DFT results

According to r2SCAN, FeNi2Ga3 in P4/mmm has a 400–700 nm absorption cross section per volume of a sphere in water in the small-particle limit of 18 μm²/μm³ and a 700–1350 nm absorption cross section per volume of a sphere in water in the small-particle limit of 5.8 μm²/μm³.